DFT results

RPBE ΔSCF on r2SCAN+rVV10 geometries predicts that a surface Ir atom (bonded to 9 Ir, and to Cl and Ta of the adsorbate; 0.1 Å above the adsorbate-free surface's top heavy atom; one of 2 alike) beside intact adsorbed TaCl5 on adsorbate-free Ir(111) (coverage 0.98 per nm²) (remark: its lab check passed, but had no case like this) has a core-level Ir 4f7/2 binding energy (from the Fermi level, calibrated to one measured line) of 60.55 eV and a core-level Ir 4f7/2 binding-energy shift (relative to the substrate's own line) of -0.26 eV.